Simulation summary

Na3PaPu2Se6 (C2/m) by r²SCAN+rVV10 → calculated energy gap including spin-orbit interaction 0.00 eV
triclinic Ba6Co5O24Si6Zn (P1) by DFT-HSE06 → maximum absolute site-projected moment within Co spheres 2.51 μB
tetragonal CoIrMn2 (I-4m2) by DFT-r2SCAN → ε2^inter(3 eV) 22, ε2^inter(5 eV) 7.8
monoclinic BiBr6K2Na (P2_1/c) by r²SCAN+rVV10 → ⟨V_Bader⟩(K) 21.9 Å³, ⟨V_Bader⟩(Na) 9.5 Å³, ⟨V_Bader⟩(Bi) 21.7 Å³, ⟨V_Bader⟩(Br) 41.8 Å³
monoclinic Cs3S6ThY2 (C2/m) by r²SCAN+rVV10 → density of states at the Fermi energy 0.32 per eV per atom
Y4Co3C5 (C2/m) by DFT-r2SCAN → 4d orbital population per Y atom (occupied states) 2.0, barycentre of the filled part of the Y 4d band referenced to the Fermi energy -2.87 eV, 3d orbital population per Co atom (occupied states) 7.7, barycentre of the filled part of the Co 3d band referenced to the Fermi energy -2.05 eV, 2p orbital population per C atom (occupied states) 3.3, barycentre of the filled part of the C 2p band referenced to the Fermi energy -4.83 eV
rhombohedral IrPt4 (R-3m) by DFT-r2SCAN → ε2^inter(3 eV) 11, ε2^inter(5 eV) 4.6
monoclinic C5H5CuIN3O (C2/c) by r²SCAN+rVV10 → E_hull 188 meV atom⁻¹, E_coh 4.75 eV atom⁻¹, ρ_calc 2.70 g cm⁻³, spin-orbit-corrected formation energy per atom -0.178 eV atom⁻¹